HSE06 gives Al2 Bi1 Ni3 (P-6m2) a theoretical band gap of 0.00 eV.

r2SCAN predicts that Bi4 O4 Se3 (Amm2) (-3.6% (010) biaxial strain, out-of-plane dimension fixed) has a theoretical band gap of 0.92 eV.

MS1 gives ordered Hg0.75Cd0.25S (P-43m) (at the lattice parameters of Hg3ZnS4) a theoretical band gap of 0.20 eV.

vdW-DF-cx gives Nb2 Pd1 (P4/nmm) (at the lattice parameters of V2Pd) a theoretical band gap of 0.00 eV.

TASK gives Al2CO (aluminum monoxycarbide) (R-3m) (+1.5% equibiaxial strain in (10-10)) a theoretical band gap of 1.99 eV.

DD-r2SCANH gives Cd1 F6 Hf1 (Fm-3m) a theoretical band gap of 11.72 eV.

HSE06 gives fluorite-type chromium dioxide (Fm-3m) a theoretical band gap of 1.36 eV.

PBEsol gives Br1 Cl4 I1 Tl2 Zr1 (Cm) (+1.5% equibiaxial strain in (001)) a theoretical band gap of 2.41 eV.

rev-vdW-DF2 predicts that PdO2 (palladium dioxide) (P63mc) (+1.5% equibiaxial strain in (0001)) has a theoretical band gap of 0.87 eV.

HSE06 predicts that CsBaN3O6 (R3) (on the lattice of CsCaN3O6) has a theoretical band gap of 4.09 eV.

GW (G0W0 from r2SCAN) predicts that Bi1 Hf1 Ir1 (F-43m) (at the lattice parameters of HfCoBi) has a theoretical band gap of 1.04 eV.

r2SCAN gives PbSi5 (C2/m) a theoretical band gap of 0.18 eV.

HSE06 predicts that Si1 W1 (Amm2) has a theoretical band gap of 0.00 eV.

DD-r2SCANH gives Mg3InGaO6 (R3m) a theoretical band gap of 5.30 eV.

DD-PBE0+SOC gives ordered BeZn1.5Cd0.5S2Te (P1) a theoretical band gap of 2.50 eV.

r2SCAN predicts that Ag1 Cu1 In2 (I4/mmm) has a theoretical band gap of 0.00 eV.

HISS+SOC predicts that WMoN2 (P3m1) has a theoretical band gap of 0.00 eV.

HSE06 gives MnCu2Sb (Fm-3m) a theoretical band gap of 0.00 eV.

DD-PBE0 gives B1 calcium polonide a theoretical band gap of 2.18 eV.

LDA predicts that Hf1 O4 Sn1 (Cmmm) (+1% equibiaxial strain in (001)) has a theoretical band gap of 2.17 eV.

HSE06 gives NaAuBaSe2 (P2/c) a theoretical band gap of 2.87 eV.

r2SCAN+D3(BJ) predicts that Ca1 Ga2 O7 Sb2 (R32) has a theoretical band gap of 3.56 eV.

HSE06 predicts that K2CdPbO4 (I-42m) has a theoretical band gap of 2.35 eV.

HLE17 predicts that ScKSe2 (R3m) has a theoretical band gap of 1.85 eV.